With r2SCAN, we obtain for Zn2Ag4Ba3 (C2/m) an interband contribution to ε2 at 0.5 eV of 53, an interband contribution to ε2 at 0.75 eV of 33, an interband contribution to ε2 at 1 eV of 29, an interband contribution to ε2 at 1.25 eV of 20, an interband contribution to ε2 at 1.5 eV of 18 and an interband contribution to ε2 at 2 eV of 10.

Calculations on PuPr2N4 (Pbam) with r2SCAN yield a conduction-band effective mass of 2.40 m0.

With r2SCAN+rVV10, we obtain for IrInSe3 (C2/m) a first-neighbor distance r(Ir–Se) of 2.46 Å and a first-neighbor distance r(In–Se) of 2.69 Å.

With r2SCAN, we obtain for Ni4SrSb12 (Im-3) a mean Sr Bader volume of 19.4 Å3, a mean Ni Bader volume of 14.2 Å3 and a mean Sb Bader volume of 27.1 Å3.

Calculations on Au2V5Ti (P-4m2) with r2SCAN yield a principal component of the electric field gradient at the titanium site of 1.05 ×10²¹ V/m², an EFG asymmetry parameter η at the Ti site of 0.01, a size of the Ti NMR quadrupolar coupling CQ of 6.26 MHz and a highest Ti NQR frequency of 1.34 MHz.

With HSE06, we obtain for NaAgC5O5·2H2O (Pbcm) a calculated direct gap Eg^dir of 2.56 eV and a calculated E_gap with SO coupling of 2.50 eV.

Calculations on C10H8Br2CdCl2N2 (P21/c) with r2SCAN yield a r2SCAN gap without SOC of 3.79 eV.

With r2SCAN, we obtain for AlAuMg2 (P6_3/mmc) an orbital-resolved DOS at EF for Au 5d (eV⁻¹ per Au atom) of 0.060 and an orbital-resolved DOS at EF for Al 3p (eV⁻¹ per Al atom) of 0.44.

Calculations on BSF (P2_1/m) with r2SCAN+rVV10 yield an energy above the hull (EAH) of 73 meV/atom, a cohesive energy of the solid of 4.96 eV per atom and a mass per unit volume of 2.30 g/cm^3.

Calculations on Rh4Pd3CaO12 (Im-3) with r2SCAN yield an interband contribution to ε2 at 0.5 eV of 26, an interband contribution to ε2 at 0.75 eV of 10, an interband contribution to ε2 at 1 eV of 4.5, an interband contribution to ε2 at 1.25 eV of 2.9, an interband contribution to ε2 at 1.5 eV of 4.4 and an interband contribution to ε2 at 2 eV of 7.6.

Calculations on U4C2N (R-3m) with r2SCAN yield a mean ε2 over 800–2500 nm (interband only, no Drude term) of 27.

Calculations on PtMgCa2O6 (C2/m) with r2SCAN yield a magnetic moment at the Pt site of 0.58 Bohr magnetons.